DFT results

Within LC-ωPBE-D3(BJ)/SMD//B3LYP-D4, the aqueous cleavage of the Si-H bond of Si(OH)-H on an edge of a ten-atom cage cut from silicon and capped with H, as on a (100) face (a cluster model of silicon) by HF2⁻ with NH4⁺ (reactants plus 3 explicit H2O, preformed etchant complex conc. 1 M, direct non-adduct route) (remark: this method missed its lab check; the change with temperature is unreliable) is found to have a log10 of the Eyring rate per bond in s⁻¹ (80 °C, 1 mol/L of preassociated etchant) of -2.7.

Si-N bond breaking by H2O (aqueous, Si3N4 cluster model Si(OH)3-NHSiH3) (associative pathway in pure water, 2 extra explicit H2O) was studied in PBE0-D3(BJ)/SMD//B3LYP-D4 (remark: this method missed its lab check; the change with temperature is unreliable; ωB97M-V's Si-N barriers are far below those from measured etch rates), where its log10 of the Eyring rate per bond in s⁻¹ (80 °C, in pure water) equals -1.3 and its log10 of the Eyring rate per bond in s⁻¹ (160 °C, in pure water) equals -0.5.

the aqueous cleavage of the Si-N bond of Si(NHSiH3)2(NH2)-NH2 (a cluster model of silicon nitride) by HF2⁻ with NH4⁺ (3 further explicit waters, etchant at 1 mol/L, its parts already together, associative path) was studied in r2SCAN-D4/SMD//B3LYP-D4 (remark: this method missed its lab check; the change with temperature is unreliable; ωB97M-V's Si-N barriers are far below those from measured etch rates), where its log10 of the Eyring rate per bond in s⁻¹ (80 °C, 1 mol/L of preassociated etchant) equals 8.6.

Within PBE0-D3(BJ)/SMD//B3LYP-D4, Si-H bond cleavage in SiH-H on the edge of a 10-atom silicon cage cluster, H-capped as on a (100) surface, by aqueous HF2⁻ (associative attack at 1 molar etchant, with 3 more water molecules included explicitly) (remark: this method missed its lab check; the change with temperature is unreliable) is found to have a log10 of the Eyring rate per bond in s⁻¹ (80 °C, 1 mol/L of etchant) of -1.2.